crystal, space group, theory, compression modulus [GPa]
Cd2Hg2Se3Te, "R3m, rhombohedral", PET-OMAD-S (machine-learned potential), 47
Li3Cl2At, "Imm2, orthorhombic", PET-MAD-S 1.6 (machine-learned potential), 20